PBE predicts that HfV₂O₆ (hafnium vanadium oxide) in C222 has a computed band gap of 0.00 eV.

PBE predicts that a sheet of WS2 (-1.5% biaxial strain in its plane) (remark: without LO-TO splitting) has a highest Γ-point phonon frequency of 438 cm^-1.

r2SCAN+D3(BJ) gives B5 P6 Sc1 in Amm2 (on the lattice of AlB5P6) a mean density of states in a window of roughly ±0.4 eV centred on E_F of 0.139 states/eV per atom.

rVV10 predicts that a nanosheet of RhO₂ (rhodium oxide) (on the lattice of PtO2) has a work function of 7.01 eV.

PET-OMAD-S+D3(BJ) (machine-learned potential) predicts that CuAu-ordered In₀.₅Ga₀.₅P in P4̄m2 has a cell volume per atom of 22.0 Å³ per atom.

RPBE gives Ta₂O₅ (tantalum oxide) in Pmm2 (+2% biaxial strain in the (001) plane) a directional harmonic mean hole mass ⟨1/m_h*⟩⁻¹ of 1.888 mₑ.

PBEsol gives CoPtNi₄Cu₂ intermetallic in P3m1 (at 2.5 GPa) a ΔV/V of -1.133 %.

PBEsol predicts that ordered K₀.₅Na₀.₅Ta₀.₅Nb₀.₅O₃ in Pmmm (-0.8% biaxial strain in the (100) plane) has an E_strain of 2.751 meV atom⁻¹ and an average in-plane stress (tensile positive) of -4.148 GPa.